- triclinic C14H12MnN2O4S in P-1, No. 2: r²SCAN+rVV10 net moment 0.00 μB/atom
- orthorhombic Rb2Cu2VTe4 in C222, No. 21: r²SCAN+rVV10 net moment 0.11 μB/atom